DFT results

PrMn6Sn6 (Immm) by r2SCAN -> electrons per atom (filled shells, Sn 5p) 3.0, band centre from the Fermi level (filled shells, Sn 5p) -3.17 eV
Sr3Zn3In (Cmcm, orthorhombic) by r2SCAN -> electrons per atom (filled shells, Zn 3d) 10, band centre from the Fermi level (filled shells, Zn 3d) -7.39 eV, electrons per atom (filled shells, In 5s) 1.6, band centre from the Fermi level (filled shells, In 5s) -5.36 eV, electrons per atom (filled shells, In 5p) 3.7, band centre from the Fermi level (filled shells, In 5p) -1.64 eV
BaPt2As2 (P21/m, monoclinic) by r2SCAN -> electrons per atom (filled shells, Ba 5p) 6.0, band centre from the Fermi level (filled shells, Ba 5p) -13.17 eV, electrons per atom (filled shells, Pt 5d) 9.0, band centre from the Fermi level (filled shells, Pt 5d) -3.48 eV, electrons per atom (filled shells, As 4s) 1.8, band centre from the Fermi level (filled shells, As 4s) -11.40 eV
K3YAc2O6 (C2/m, monoclinic) by r2SCAN -> electrons per atom (filled shells, Ac 5f) 0.5, band centre from the valence band top (filled shells, Ac 5f) -0.99 eV, electrons per atom (filled shells, O 2p) 5.0, band centre from the valence band top (filled shells, O 2p) -1.04 eV
BaNiNpSe3 (Cmcm) by r²SCAN+rVV10 -> electrons per atom (filled shells, Ba 5p) 6.0, band centre from the Fermi level (filled shells, Ba 5p) -13.74 eV, electrons per atom (filled shells, Ni 3d) 8.9, band centre from the Fermi level (filled shells, Ni 3d) -1.52 eV, electrons per atom (filled shells, Np 6d) 2.3, electrons per atom (filled shells, Np 5f) 4.2
Sr3Ag2Sn (Cmmm, orthorhombic) by r2SCAN -> electrons per atom (filled shells, Ag 4d) 9.9, band centre from the Fermi level (filled shells, Ag 4d) -4.88 eV, electrons per atom (filled shells, Sn 5s) 1.8, band centre from the Fermi level (filled shells, Sn 5s) -6.98 eV, electrons per atom (filled shells, Sn 5p) 3.9, band centre from the Fermi level (filled shells, Sn 5p) -1.48 eV
U2Ni21B6 (Fm-3m) by r2SCAN -> electrons per atom (filled shells, B 2p) 2.8, band centre from the Fermi level (filled shells, B 2p) -4.76 eV
LaScZn2Al2 (P-3m1, trigonal) by r2SCAN -> electrons per atom (filled shells, La 5d) 2.4, band centre from the Fermi level (filled shells, La 5d) -1.56 eV, electrons per atom (filled shells, La 4f) 0.1, band centre from the Fermi level (filled shells, La 4f) -1.39 eV, electrons per atom (filled shells, Sc 3d) 2.0, band centre from the Fermi level (filled shells, Sc 3d) -1.82 eV
Y2Ni9In (Cmmm) by r2SCAN -> electrons per atom (filled shells, Y 4d) 2.2, band centre from the Fermi level (filled shells, Y 4d) -2.71 eV, electrons per atom (filled shells, Ni 3d) 8.9, band centre from the Fermi level (filled shells, Ni 3d) -1.86 eV, electrons per atom (filled shells, In 5s) 1.2, band centre from the Fermi level (filled shells, In 5s) -6.84 eV
C18H18N2O (P-1, triclinic) by r²SCAN+rVV10 -> electrons per atom (filled shells, C 2p) 2.8, band centre from the valence band top (filled shells, C 2p) -5.46 eV, electrons per atom (filled shells, H 1s) 0.7, band centre from the valence band top (filled shells, H 1s) -6.01 eV, electrons per atom (filled shells, O 2p) 4.1, band centre from the valence band top (filled shells, O 2p) -5.25 eV
Sr3MgP (Pm-3m, cubic) by r²SCAN+rVV10 -> electrons per atom (filled shells, P 3p) 5.0, band centre from the valence band top (filled shells, P 3p) -1.96 eV
BaLa7Mg5Nb3O24 (P1, triclinic) by r2SCAN -> electrons per atom (filled shells, Nb 4d) 2.5, band centre from the valence band top (filled shells, Nb 4d) -3.81 eV, electrons per atom (filled shells, O 2p) 5.0, band centre from the valence band top (filled shells, O 2p) -2.02 eV
Ag2HgGeSe4 (I-42m, tetragonal) by r²SCAN+rVV10 -> electrons per atom (filled shells, Ag 4d) 9.8, band centre from the Fermi level (filled shells, Ag 4d) -3.49 eV, electrons per atom (filled shells, Hg 5d) 10, band centre from the Fermi level (filled shells, Hg 5d) -6.92 eV, electrons per atom (filled shells, Ge 4s) 1.3, band centre from the Fermi level (filled shells, Ge 4s) -10.05 eV
Ag2HgGeTe3S (Cm) by r²SCAN+rVV10 -> electrons per atom (filled shells, Ge 4p) 2.4, electrons per atom (filled shells, Te 5s) 1.8, band centre from the valence band top (filled shells, Te 5s) -11.40 eV, electrons per atom (filled shells, Te 5p) 4.5, band centre from the valence band top (filled shells, Te 5p) -2.76 eV, electrons per atom (filled shells, S 3p) 4.8
TaNb2Fe (I4/mmm) by r2SCAN -> electrons per atom (filled shells, Ta 5d) 4.0, band centre from the Fermi level (filled shells, Ta 5d) -2.14 eV, electrons per atom (filled shells, Nb 4d) 4.3, band centre from the Fermi level (filled shells, Nb 4d) -2.04 eV, electrons per atom (filled shells, Fe 3d) 6.8, band centre from the Fermi level (filled shells, Fe 3d) -2.22 eV
tetragonal sodium niobate (P4/mbm, tetragonal) by r2SCAN -> electrons per atom (filled shells, Nb 4d) 2.5, band centre from the valence band top (filled shells, Nb 4d) -3.81 eV, electrons per atom (filled shells, O 2p) 4.9, band centre from the valence band top (filled shells, O 2p) -2.31 eV
cesium dodecachlorododecaborate (Cs2B12Cl12) (Fm-3, cubic) by r²SCAN+rVV10 -> electrons per atom (filled shells, Cs 5p) 6.0, band centre from the valence band top (filled shells, Cs 5p) -6.56 eV, electrons per atom (filled shells, B 2p) 2.3, electrons per atom (filled shells, Cl 3p) 5.3, band centre from the valence band top (filled shells, Cl 3p) -2.30 eV
AuZn4 (I4/m, tetragonal) by r2SCAN -> electrons per atom (filled shells, Au 5d) 9.8, band centre from the Fermi level (filled shells, Au 5d) -5.69 eV, electrons per atom (filled shells, Zn 3d) 10, band centre from the Fermi level (filled shells, Zn 3d) -8.13 eV
YCo2Rh2B4 (P42mc, tetragonal) by r2SCAN -> electrons per atom (filled shells, B 2p) 2.5, band centre from the Fermi level (filled shells, B 2p) -4.62 eV
ZrTiCS (P-6m2) by r2SCAN -> electrons per atom (filled shells, S 3p) 4.6, band centre from the Fermi level (filled shells, S 3p) -5.10 eV
TlCuZrS3 (Cmcm, orthorhombic) by r2SCAN -> electrons per atom (filled shells, Tl 6s) 1.9, band centre from the valence band top (filled shells, Tl 6s) -4.76 eV, electrons per atom (filled shells, Tl 6p) 0.9, electrons per atom (filled shells, Cu 3d) 9.6, band centre from the valence band top (filled shells, Cu 3d) -2.41 eV, electrons per atom (filled shells, Zr 4d) 2.7
ordered BaAs0.5P0.5 (Cm, monoclinic) by r²SCAN+rVV10 -> electrons per atom (filled shells, Ba 5p) 6.0, band centre from the valence band top (filled shells, Ba 5p) -13.98 eV, electrons per atom (filled shells, As 4s) 1.7, band centre from the valence band top (filled shells, As 4s) -10.43 eV, electrons per atom (filled shells, As 4p) 4.5, band centre from the valence band top (filled shells, As 4p) -2.49 eV
TlS2IO8 (C2/m) by r2SCAN -> electrons per atom (filled shells, I 5p) 3.3, band centre from the valence band top (filled shells, I 5p) -3.12 eV, electrons per atom (filled shells, O 2p) 4.8, band centre from the valence band top (filled shells, O 2p) -3.08 eV
Ba4Au3Sn (Pmm2, orthorhombic) by r2SCAN -> electrons per atom (filled shells, Sn 5p) 3.9, band centre from the Fermi level (filled shells, Sn 5p) -1.33 eV